Simulation summary

| Crystal | Space group | Theory | Maximum absolute site-projected moment within Ag spheres [μ_B] | Maximum absolute site-projected moment within F spheres [μ_B] |
|---|---|---|---|---|
| CaAg2AlF8 | No. 10 | HSE06 | 0.33 | 0.12 |